formula  symmetry  case  method  result
potassium iodide KI  P6$_{3}$/mmc  -  MACE-MPA-0 (machine-learned potential)  lowest optical phonon at the zone centre (negative if imaginary) 42.28 cm⁻¹
GaAlNP  P3m1  +3% uniaxial strain along [0001]  PET-OMat-S (machine-learned potential)  lowest optical phonon at the zone centre (negative if imaginary) 134.1 cm⁻¹
manganese bromide MnBr$_{2}$  -  ultrathin sheet, +1% biaxial strain in its plane  MACE-MPA-0 (machine-learned potential)  lowest optical phonon at the zone centre (negative if imaginary) 70.24 cm⁻¹
TiW$_{2}$CN$_{2}$  Amm2  -  PET-OMat-S (machine-learned potential)  lowest optical phonon at the zone centre (negative if imaginary) 130.0 cm⁻¹
mercury zinc sulfide HgZnS$_{2}$  P6$_{3}$mc  +1.6% uniaxial strain along [11-20]  WC  lowest optical phonon at the zone centre (negative if imaginary) 19.37 cm⁻¹
intermetallic CoAl  P2$_{1}$3  -  PET-OMat-S (machine-learned potential)  lowest optical phonon at the zone centre (negative if imaginary) 127.5 cm⁻¹
cadmium zinc sulfide CdZnS$_{2}$  P$\bar{4}$m2  -  PBE  lowest optical phonon at the zone centre (negative if imaginary) 69.87 cm⁻¹
Zr$_{2}$NTe  Pmm2  -  SevenNet-l3i5 (machine-learned potential)  lowest optical phonon at the zone centre (negative if imaginary) 86.71 cm⁻¹
tin antimonide Sn$_{5}$Sb  Cm  -  PET-OMAD-S (machine-learned potential)  lowest optical phonon at the zone centre (negative if imaginary) 33.89 cm⁻¹
fluorite-type Al$_{2}$Cu  -  -  PBE  lowest optical phonon at the zone centre (negative if imaginary) 250.3 cm⁻¹
intermetallic TaW$_{2}$Mo  P2/m  -  MACE-MPA-0 (machine-learned potential)  lowest optical phonon at the zone centre (negative if imaginary) 139.3 cm⁻¹
yttrium gallium aluminum nitride YGaAl$_{2}$N$_{4}$  Cm  -  PBEsol  lowest optical phonon at the zone centre (negative if imaginary) 122.0 cm⁻¹; mean electronic relative permittivity 5.883; long-wavelength refractive index (mean over directions) 2.425
InGa2AlSb4  Pmm2  -  PBEsol  lowest optical phonon at the zone centre (negative if imaginary) 37.68 cm⁻¹
lithium bismuth oxide LiBiO$_{3}$  R$\bar{3}$  -  MACE-MPA-0 (machine-learned potential)  lowest optical phonon at the zone centre (negative if imaginary) 81.99 cm⁻¹
ruthenium selenide RuSe$_{2}$  Pnnm  -2.4% uniaxial strain along [010], other dimensions held  PBEsol  lowest optical phonon at the zone centre (negative if imaginary) 126.2 cm⁻¹
barium platinum silicide BaPtSi$_{3}$  I4mm  -1.5% uniaxial strain along [001]  r²SCAN  lowest optical phonon at the zone centre (negative if imaginary) 118.8 cm⁻¹
Ge5Si3  P3m1  +1.5% biaxial strain in the (0001) plane  LDA  lowest optical phonon at the zone centre (negative if imaginary) 55.63 cm⁻¹
scandium gallium nitride Sc$_{2}$GaN$_{3}$  I4/mmm  -1.2% uniaxial strain along [001]  PET-OMat-S (machine-learned potential)  lowest optical phonon at the zone centre (negative if imaginary) -79.32 cm⁻¹
magnesium iodide MgI$_{2}$  -  ultrathin sheet  PW91  lowest optical phonon at the zone centre (negative if imaginary) 58.85 cm⁻¹
HfSSe  C2/m  +0.75% shear strain between [010] and [001]  optB88-vdW  lowest optical phonon at the zone centre (negative if imaginary) 52.24 cm⁻¹
YPb2BiO6  Fm-3m  -  SevenNet-l3i5 (machine-learned potential)  lowest optical phonon at the zone centre (negative if imaginary) -206.7 cm⁻¹